Computed values

r2SCAN meta-GGA run on AlMo2W (space group Fm-3m, No. 225), neutral molybdenum-on-aluminum antisite defect, 32-atom cell, μ_i = μ_i(pure element) finished: defect formation energy = -0.15 eV
r2SCAN meta-GGA run on (1 0 1)-oriented Co2BaB2 surface (space group I4/mmm, No. 139), 13.7 Å thin film finished: density of states within about 0.2 eV of the Fermi energy = 0.426 states/eV per atom
r2SCAN meta-GGA run on (1 0 0)-oriented IrMnSrP2 surface (space group I-4m2, No. 119), 5.9 Å thin film (remark: doubtful) finished: electron work function = 3.67 eV
HSE12s run on Mo3NbS8 (space group Cm, No. 8), nanosheet, 1L finished: electron work function = 6.21 eV
PET-OMat-S (machine-learned potential) run on Ag3Co5 (space group Cmmm, No. 65) finished: θ_D^el = 326.1 K
r2SCAN+rVV10 run on HfNAt (space group Pmmn) finished: calculated smallest direct gap = 1.467 eV
r2SCAN meta-GGA run on LaY14Zr (space group P4/mmm), neutral La-on-Y antisite (site 3 of 5), 32-atom cell, from the pure elements finished: defect formation energy = -0.02 eV
DFT (PBEsol) run on Cu2AsO4 (space group I41/amd), Si substituting for As, 1 in 4 finished: density of states within about 0.4 eV of the Fermi energy = 0.314 states/eV per atom, spin polarization near E_F = -63.67 %, net μ_spin per cell = 4.972 μ_B, largest single-site spin moment (m_max) = 0.433 μ_B
DFT-LDA run on Ge3Si2C (space group I-4m2, No. 119) finished: second-order elastic constant C33 = 192.0 GPa, second-order elastic constant C44 = 87.46 GPa, VRH Poisson's ratio = 0.218, estimated Vickers hardness (empirical correlation) = 11.17 GPa, polycrystalline longitudinal sound velocity = 6.692 km s⁻¹, S-wave velocity of the polycrystalline material = 4.019 km s⁻¹
DFT (PBEsol) run on (1 0 1)-oriented Ag2ScY3 surface (space group P4/mmm, No. 123), 13.6 Å thin film finished: surface formation energy = 1.26 J/m2
PBEsol+D3(BJ) run on Ga2Sn2Bi (space group I4/mmm) finished: density of states within about 0.2 eV of the Fermi energy = 0.576 states/eV per atom
r2SCAN meta-GGA run on Y2Ge5 (space group Pmmn), (100) surface, 7.8 Å film finished: mean nearest-neighbor separation = 2.627 Å, slab thickness d between the centres of the outermost atoms = 7.409 Å, shortest interatomic distance = 2.467 Å
DFT (PBEsol) run on Mg2SrN2 (space group P4mm, No. 99), silicon incorporated on the nitrogen sublattice (site 2 of 2), 1 out of 16 finished: substitution energy E_sub = 2.27 eV
rMS-RPBEl run on AsP (space group R-3m, No. 166), tellurium incorporated on the phosphorus sublattice, 1 out of 26 finished: density of states within about 0.4 eV of the Fermi energy = 0.204 states/eV per atom
DFT (PBEsol) run on (1 0 0)-oriented Hf3Ca2O8 surface (space group C2/m, No. 12), 5.2 Å thin film (remark: doubtful: two programs disagree under PBEsol) finished: calculated smallest direct gap = 3.448 eV
WC run on CdLi4P2 (space group R-3m, No. 166), neutral lithium-on-cadmium antisite defect, 28-atom cell, μ_i = μ_i(pure element) (remark: doubtful: it includes the strain energy of another functional's geometry) finished: defect formation energy = 0.23 eV